DFT results

r²SCAN+rVV10 gives layered hexagonal (held flat) GaN with Mg on 25% of the cation sites and W on 8.33% of the cation sites (stress-free, one quasi-random Ga32Mg12W4N48 cell) a CN_eff(Ga) of 3.8, an average first-shell bond length of Ga of 1.965 angstrom, a CN_eff(W) of 4.2, an average first-shell bond length of W of 1.923 angstrom, a CN_eff(Mg) of 4.4 and an average first-shell bond length of Mg of 2.102 angstrom.
r²SCAN+rVV10 gives wurtzite GaN with Li on 4.17% of the cation sites and Ta on 4.17% of the cation sites (stress-free, one quasi-random Ga44Li2Ta2N48 cell) a CN_eff(Ga) of 3.9, an average first-shell bond length of Ga of 1.943 angstrom, a CN_eff(Li) of 3.9, an average first-shell bond length of Li of 2.037 angstrom, a CN_eff(Ta) of 4.0 and an average first-shell bond length of Ta of 1.944 angstrom.
r²SCAN+rVV10 predicts that zinc blende GaN with Li on 2.08% of the cation sites and Si on 4.17% of the cation sites (stress-free, one quasi-random Ga45Si2LiN48 cell) has a CN_eff(Ga) of 4.0, an average first-shell bond length of Ga of 1.941 angstrom, a CN_eff(Li) of 4.0, an average first-shell bond length of Li of 2.009 angstrom, a CN_eff(Si) of 4.0 and an average first-shell bond length of Si of 1.778 angstrom.
r²SCAN+rVV10 gives layered hexagonal (held flat) GaN with Sr on 8.33% of the cation sites and Hf on 8.33% of the cation sites (stress-free, one quasi-random Ga40Sr4Hf4N48 cell) a CN_eff(Ga) of 3.6, an average first-shell bond length of Ga of 1.964 angstrom, a CN_eff(Sr) of 4.7, an average first-shell bond length of Sr of 2.370 angstrom, a CN_eff(Hf) of 4.7 and an average first-shell bond length of Hf of 2.104 angstrom.
r²SCAN+rVV10 predicts that non-polar orthorhombic (Pbcn) Hf0.75Zr0.25O2 with Ga on 12.5% of the cation sites and compensating vacancies on 3.12% of the O sites (stress-free, one quasi-random Hf21Zr7Ga4O62 cell) has a CN_eff(Ga) of 4.9, an average first-shell bond length of Ga of 1.932 angstrom, a CN_eff(Hf) of 5.7, an average first-shell bond length of Hf of 2.073 angstrom, a CN_eff(Zr) of 5.8 and an average first-shell bond length of Zr of 2.101 angstrom.
r²SCAN+rVV10 predicts that layered hexagonal (held flat) GaN with Li on 16.7% of the cation sites and Ta on 16.7% of the cation sites (stress-free, one quasi-random Ga32Li8Ta8N48 cell) has a CN_eff(Ga) of 3.7, an average first-shell bond length of Ga of 1.959 angstrom, a CN_eff(Li) of 4.1, an average first-shell bond length of Li of 2.087 angstrom, a CN_eff(Ta) of 4.2 and an average first-shell bond length of Ta of 1.979 angstrom.